We ran r2SCAN meta-GGA on Sb replacing C in CuBC<sub>4</sub>N<sub>4</sub> (P-43m) (1 of 16 replaced) and found that its mean distance between the dopant and the closest atom is 1.821 angstrom and its change in cell volume per atom is 5.552 %. We ran r2SCAN meta-GGA on Al replacing B in CsB<sub>3</sub>H<sub>3</sub> (Fm-3m) (1 of 24 replaced) and found that its mean distance between the dopant and the closest atom is 1.584 angstrom and its change in cell volume per atom is 2.440 %.